An O atom (neighbours Zn at 1.95 Å (which has 5 O), Zn at 1.97 Å (4 O), In at 2.11 Å (6 O), Zn at 2.30 Å (4 O); 2.5 Å from the defect) at interstitial H (charge -1; as H on metal; nearest metals Zn at 1.7 Å, In at 1.9 Å, Zn at 3.0 Å, Ga at 3.3 Å and Ga at 3.5 Å) in InGaZnO$_4$ in a low-density amorphous state at 5.53 g/cm³ was studied in LAK ΔSCF on r2SCAN geometries (remark: not checked against measurements; a learned potential made the glass; usually not the lowest form at this charge; without the cell's charged background, about 0.2 eV higher per unit of positive charge), where its XPS chemical shift ΔE$_b$ of the O 1s level relative to its mean in the defect-free film equals -0.64 eV.
Within PBEsol ΔSCF on r2SCAN geometries, an oxygen–vacancy defect pair (ON–VAl) in AlN (charge -2, atom: O with 3 Al at 1.81 to 1.82 Å, part of the defect) (remark: such values missed their lab check) is found to have an O 1s core-level binding energy shift relative to substitutional O on the N site in charge state +1 of -2.43 eV.
Within HSE06 ΔSCF, an O atom (bonded to 2 Si at 1.61 to 1.63 Å with an angle of 166°; 1.6 Å from the defect's centre; 0.4 Å into the amorphous SiO2 from the interface) at a Si dangling bond (backed by two Si and one O) (charge 0; spin moment 1 μB; 0.8 Å into the Si from the interface) in a stack of SiO$_2$-covered Si(001) strained by 1.5% in biaxial compression (remark: atoms' shifts narrowly missed their lab check; one small model of the interface; the mean of any spin-split line) is found to have a core-level shift (CLS) of O 1s from its mean binding energy inside the pristine (defect-free) amorphous SiO$_2$ of -1.04 eV.
Within LAK ΔSCF on r2SCAN geometries, an added O atom (bonded to 4 Ti at 1.89 to 1.91 Å; 3.2 Å into the electrode from the electrode's outer plane against the amorphous HfO2) at interstitial O (3.2 Å into the electrode from the electrode's outer plane against the amorphous HfO2) in a stack of metal-insulator-metal stack of amorphous HfO$_2$ and amorphous SiO$_2$ with TiN(001) electrodes (oxygen excess of 1.7 nm⁻²) (remark: atoms' shifts narrowly missed their lab check; one small model of the interface; the shift's zero is unsure by a few tenths of an eV; includes this model's interface dipole) is found to have a ΔE$_B$(O 1s) relative to the mean E$_B$ 3 to 5.5 Å from the metal in amorphous HfO$_2$ without the defect of -1.03 eV.
Within r2SCAN ΔSCF on HSE06 geometries, an O atom (bonded to 1 H at 0.98 Å and 2 Al at 1.82 to 1.91 Å; bonded to the added H; 1.8 Å into the amorphous Al2O3 from the interface) at an O vacancy with added 2 H (charge +4; 1.6 Å into the amorphous Al2O3 from the interface) in a stack of a-Al$_2$O$_3$ on a-InGaZn$_4$O$_7$ (remark: atoms' shifts narrowly missed their lab check; one small model of the interface; includes a wider rearrangement of the stack; atoms move off their sites; the passivant doesn't stay bonded at the defect) is found to have a defect-induced shift in the O 1s binding energy of the same atom of 4.27 eV.
Within r2SCAN ΔSCF, an O atom (neighbours Ga at 1.83 Å (which has 4 O), In at 2.05 Å (5 O), In at 2.14 Å (6 O)) in amorphous 3:2:1 indium-gallium-zinc oxide (pristine structure from quench run 1) (remark: not checked against measurements; a learned potential made the glass) is found to have a XPS chemical shift ΔE$_b$ of the O 1s level relative to its mean in the defect-free film of 0.10 eV.
Within r2SCAN ΔSCF on HSE06 geometries, an O atom (bonded to 2 Si at 1.62 Å with an angle of 151°; 2.7 Å into the amorphous SiO2 from the Si/SiO2 interface at the channel's upper face) in a stack of La-doped HfO2/SiO2 on Si(001) (remark: atoms' shifts narrowly missed their lab check; one small model of the interface) is found to have an O 1s XPS chemical shift referenced to the mean line in the interior of the amorphous SiO$_2$ above the channel of -0.07 eV.
Within r2SCAN ΔSCF, an O atom (neighbours Ga at 1.88 Å (which has 5 O), Zn at 1.90 Å (3 O), In at 2.22 Å (6 O), In at 2.51 Å (6 O); 3.14 Å from the defect) at an O vacancy holding one H (charge +1; as H on metal; the missing O was bonded to 1 Ga and 2 Zn; nearest metals Ga at 1.8 Å, Zn at 2.0 Å, Zn at 2.3 Å, Zn at 2.9 Å and Zn at 3.2 Å) in amorphous In-Ga-Zn oxide (In:Ga:Zn = 5:1:3) (remark: not checked against measurements; a learned potential made the glass; without the cell's charged background, about 0.2 eV higher per unit of positive charge) is found to have a XPS chemical shift ΔE$_b$ of the O 1s level relative to its mean in the defect-free film of 0.41 eV.